Simulation summary

Al4SiC4 in P6_3mc, No. 186 by r²SCAN (remark: signs depend on the cell's orientation) → r33 1.02 pm/V, r13 0.36 pm/V, r51 0.20 pm/V
Sr5Zr3F22 in P21212 by r²SCAN (remark: signs depend on the cell's orientation) → r52 -0.41 pm/V, r63 0.36 pm/V, r41 -0.17 pm/V
C12H6N2O4Pb in Pmn2_1, No. 31 by r2SCAN and r2SCAN+rVV10 (remark: signs depend on the cell's orientation) → r33 -7.93 pm/V, r23 5.09 pm/V, r42 2.46 pm/V, r13 1.81 pm/V, r51 1.52 pm/V
ZnBe2Se3 in Cc by r²SCAN (remark: signs depend on the cell's orientation) → r42 0.32 pm/V, r13 0.30 pm/V, r31 0.07 pm/V, r53 -0.06 pm/V
CdZnSe2 (cadmium zinc selenide) in I-42d, No. 122 by r2SCAN and r2SCAN+rVV10 (remark: signs depend on the cell's orientation) → r63 -3.23 pm/V, r41 -3.06 pm/V
BaZn2Ti2O7 (barium zinc titanium oxide) in Imm2, No. 44 by r²SCAN (remark: signs depend on the cell's orientation) → r51 13.0 pm/V, r42 7.03 pm/V, r23 4.38 pm/V, r13 4.06 pm/V, r33 -0.97 pm/V
CsXeF7 in P2_13, No. 198 by r²SCAN (remark: signs depend on the cell's orientation) → r41 -1.30 pm/V
ZnInPS in R3m, No. 160 by r²SCAN (remark: signs depend on the cell's orientation) → r33 -3.15 pm/V, r22 1.58 pm/V, r51 1.01 pm/V, r13 0.73 pm/V
Ba7Cl2F12 in P-6, No. 174 by r²SCAN (remark: signs depend on the cell's orientation) → r11 0.21 pm/V, r22 0.13 pm/V
Ba3SrSi8O8N8 in P1, No. 1 by r²SCAN (remark: signs depend on the cell's orientation) → r32 0.06 pm/V, r43 -0.04 pm/V, r13 0.02 pm/V, r33 0.01 pm/V, r41 -0.01 pm/V, r12 0.00 pm/V
LaInGeS4 in P2_1, No. 4 by r2SCAN and r2SCAN+rVV10 (remark: signs depend on the cell's orientation) → r32 -3.30 pm/V, r22 2.71 pm/V, r12 -1.52 pm/V, r61 1.46 pm/V, r52 0.81 pm/V, r43 0.47 pm/V
NH4BAsO4F in Cc, No. 9 by r2SCAN and r2SCAN+rVV10 (remark: signs depend on the cell's orientation) → r31 1.89 pm/V, r42 1.39 pm/V, r33 -1.33 pm/V, r53 1.27 pm/V, r21 -1.17 pm/V, r62 -1.04 pm/V
Ag5AuF4 (silver gold fluoride) in Cm, No. 8 by r²SCAN (remark: signs depend on the cell's orientation) → r62 0.80 pm/V, r51 0.44 pm/V, r13 -0.24 pm/V, r42 0.21 pm/V
half-Heusler LiMgBi by r2SCAN and r2SCAN+rVV10 (remark: signs depend on the cell's orientation) → r41 3.90 pm/V
Mg2ZnSeS2 in Cmc2_1, No. 36 by r²SCAN (remark: signs depend on the cell's orientation) → r42 0.38 pm/V, r23 0.20 pm/V, r51 0.19 pm/V, r33 -0.15 pm/V, r13 0.07 pm/V
SrAl4O7 (strontium aluminum oxide) in Pmn2_1, No. 31 by r²SCAN (remark: signs depend on the cell's orientation) → r33 4.18 pm/V, r23 -1.72 pm/V, r51 0.77 pm/V, r42 -0.56 pm/V, r13 0.36 pm/V